Computed values

Calculations on gaseous GaMeF (name: fluoro(methyl)gallium) with binary-encounter-Bethe (BEB) theory on Hartree-Fock orbitals with an ωB97M-V threshold (remark: not checked against measurements) yield an electron collisional ionisation rate coefficient in a Maxwellian plasma with kT_e = 2 eV of 2.2e-16 m³/s, an electron collisional ionisation rate coefficient in a Maxwellian plasma with kT_e = 3 eV of 1.4e-15 m³/s, an electron collisional ionisation rate coefficient in a Maxwellian plasma with kT_e = 5 eV of 8.3e-15 m³/s and an electron collisional ionisation rate coefficient in a Maxwellian plasma with kT_e = 10 eV of 4.2e-14 m³/s.
Calculations on gaseous BMe2(NMe3) (name: dimethyl(trimethylamine)boron) with binary-encounter-Bethe (BEB) theory on Hartree-Fock orbitals with an ωB97M-V threshold (remark: not checked against measurements) yield an electron collisional ionisation rate coefficient in a Maxwellian plasma with kT_e = 2 eV of 2.8e-15 m³/s, an electron collisional ionisation rate coefficient in a Maxwellian plasma with kT_e = 3 eV of 9.7e-15 m³/s, an electron collisional ionisation rate coefficient in a Maxwellian plasma with kT_e = 5 eV of 3.7e-14 m³/s and an electron collisional ionisation rate coefficient in a Maxwellian plasma with kT_e = 10 eV of 1.5e-13 m³/s.
Calculations on gaseous SnMeI (name: iodo(methyl)tin) with binary-encounter-Bethe (BEB) theory on Hartree-Fock orbitals with an ωB97M-V threshold (remark: not checked against measurements) yield an electron collisional ionisation rate coefficient in a Maxwellian plasma with kT_e = 2 eV of 9.1e-16 m³/s, an electron collisional ionisation rate coefficient in a Maxwellian plasma with kT_e = 3 eV of 5.8e-15 m³/s, an electron collisional ionisation rate coefficient in a Maxwellian plasma with kT_e = 5 eV of 2.9e-14 m³/s and an electron collisional ionisation rate coefficient in a Maxwellian plasma with kT_e = 10 eV of 1.2e-13 m³/s.
With binary-encounter-Bethe (BEB) theory on Hartree-Fock orbitals with an ωB97M-V threshold, we obtain for gaseous HfMeF (name: fluoro(methyl)hafnium) (remark: not checked against measurements; Hartree-Fock's electronic state may differ from DFT's; the spin-orbit correction may lower a closed shell slightly too much) an electron collisional ionisation rate coefficient in a Maxwellian plasma with kT_e = 2 eV of 1.2e-15 m³/s, an electron collisional ionisation rate coefficient in a Maxwellian plasma with kT_e = 3 eV of 5.4e-15 m³/s, an electron collisional ionisation rate coefficient in a Maxwellian plasma with kT_e = 5 eV of 2.2e-14 m³/s and an electron collisional ionisation rate coefficient in a Maxwellian plasma with kT_e = 10 eV of 8.2e-14 m³/s.
Calculations on gaseous Pt(PF3)3 (name: tris(trifluorophosphine)platinum) with binary-encounter-Bethe (BEB) theory on Hartree-Fock orbitals with an ωB97M-V threshold (remark: not checked against measurements; Hartree-Fock's electronic state may differ from DFT's) yield an electron collisional ionisation rate coefficient in a Maxwellian plasma with kT_e = 2 eV of 3e-16 m³/s, an electron collisional ionisation rate coefficient in a Maxwellian plasma with kT_e = 3 eV of 2.3e-15 m³/s, an electron collisional ionisation rate coefficient in a Maxwellian plasma with kT_e = 5 eV of 1.6e-14 m³/s and an electron collisional ionisation rate coefficient in a Maxwellian plasma with kT_e = 10 eV of 9.6e-14 m³/s.
Calculations on gaseous Ru(PhEt)(dmbd) (name: (2,3-dimethylbutadiene)(ethylbenzene)ruthenium) with binary-encounter-Bethe (BEB) theory on Hartree-Fock orbitals with an ωB97M-V threshold (remark: not checked against measurements; Hartree-Fock's electronic state may differ from DFT's) yield an electron collisional ionisation rate coefficient in a Maxwellian plasma with kT_e = 2 eV of 2e-15 m³/s, an electron collisional ionisation rate coefficient in a Maxwellian plasma with kT_e = 3 eV of 1.1e-14 m³/s, an electron collisional ionisation rate coefficient in a Maxwellian plasma with kT_e = 5 eV of 5.9e-14 m³/s and an electron collisional ionisation rate coefficient in a Maxwellian plasma with kT_e = 10 eV of 2.8e-13 m³/s.
Calculations on gaseous Rh(CO)(NH3) (name: ammine(carbonyl)rhodium) with binary-encounter-Bethe (BEB) theory on Hartree-Fock orbitals with an ωB97M-V threshold (remark: not checked against measurements; Hartree-Fock's electronic state may differ from DFT's) yield an electron collisional ionisation rate coefficient in a Maxwellian plasma with kT_e = 2 eV of 8.2e-16 m³/s, an electron collisional ionisation rate coefficient in a Maxwellian plasma with kT_e = 3 eV of 4.4e-15 m³/s, an electron collisional ionisation rate coefficient in a Maxwellian plasma with kT_e = 5 eV of 2.1e-14 m³/s and an electron collisional ionisation rate coefficient in a Maxwellian plasma with kT_e = 10 eV of 8.9e-14 m³/s.
With binary-encounter-Bethe (BEB) theory on Hartree-Fock orbitals with an ωB97M-V threshold, we obtain for gaseous MoO2Cl(NMe2) (name: chloro(dimethylamido)dioxomolybdenum) (remark: not checked against measurements; Hartree-Fock's electronic state may differ from DFT's) an electron collisional ionisation rate coefficient in a Maxwellian plasma with kT_e = 2 eV of 2.1e-16 m³/s, an electron collisional ionisation rate coefficient in a Maxwellian plasma with kT_e = 3 eV of 2e-15 m³/s, an electron collisional ionisation rate coefficient in a Maxwellian plasma with kT_e = 5 eV of 1.5e-14 m³/s and an electron collisional ionisation rate coefficient in a Maxwellian plasma with kT_e = 10 eV of 9.2e-14 m³/s.
Calculations on gaseous CoF3 (name: cobalt trifluoride) with binary-encounter-Bethe (BEB) theory on Hartree-Fock orbitals with an ωB97M-V threshold (remark: not checked against measurements; Hartree-Fock's electronic state may differ from DFT's) yield an electron collisional ionisation rate coefficient in a Maxwellian plasma with kT_e = 2 eV of 7.6e-18 m³/s, an electron collisional ionisation rate coefficient in a Maxwellian plasma with kT_e = 3 eV of 1.5e-16 m³/s, an electron collisional ionisation rate coefficient in a Maxwellian plasma with kT_e = 5 eV of 2e-15 m³/s and an electron collisional ionisation rate coefficient in a Maxwellian plasma with kT_e = 10 eV of 1.9e-14 m³/s.
With binary-encounter-Bethe (BEB) theory on Hartree-Fock orbitals with an ωB97M-V threshold, we obtain for gaseous Si(NMe2)2(OMe) (name: bis(dimethylamido)(methoxo)silicon) (remark: not checked against measurements) an electron collisional ionisation rate coefficient in a Maxwellian plasma with kT_e = 2 eV of 9.1e-16 m³/s, an electron collisional ionisation rate coefficient in a Maxwellian plasma with kT_e = 3 eV of 5.3e-15 m³/s, an electron collisional ionisation rate coefficient in a Maxwellian plasma with kT_e = 5 eV of 3e-14 m³/s and an electron collisional ionisation rate coefficient in a Maxwellian plasma with kT_e = 10 eV of 1.5e-13 m³/s.
Calculations on gaseous RhCl2Br (name: bromodichlororhodium) with binary-encounter-Bethe (BEB) theory on Hartree-Fock orbitals with an ωB97M-V threshold (remark: not checked against measurements; Hartree-Fock's electronic state may differ from DFT's; a ground state's spin is unsure) yield an electron collisional ionisation rate coefficient in a Maxwellian plasma with kT_e = 2 eV of 3.7e-16 m³/s, an electron collisional ionisation rate coefficient in a Maxwellian plasma with kT_e = 3 eV of 3.1e-15 m³/s, an electron collisional ionisation rate coefficient in a Maxwellian plasma with kT_e = 5 eV of 2e-14 m³/s and an electron collisional ionisation rate coefficient in a Maxwellian plasma with kT_e = 10 eV of 1e-13 m³/s.
With binary-encounter-Bethe (BEB) theory on Hartree-Fock orbitals with an ωB97M-V threshold, we obtain for gaseous TaCl3(OMe) (name: trichloro(methoxo)tantalum) (remark: not checked against measurements; Hartree-Fock's electronic state may differ from DFT's) an electron collisional ionisation rate coefficient in a Maxwellian plasma with kT_e = 2 eV of 4.5e-16 m³/s, an electron collisional ionisation rate coefficient in a Maxwellian plasma with kT_e = 3 eV of 3.2e-15 m³/s, an electron collisional ionisation rate coefficient in a Maxwellian plasma with kT_e = 5 eV of 2.1e-14 m³/s and an electron collisional ionisation rate coefficient in a Maxwellian plasma with kT_e = 10 eV of 1.1e-13 m³/s.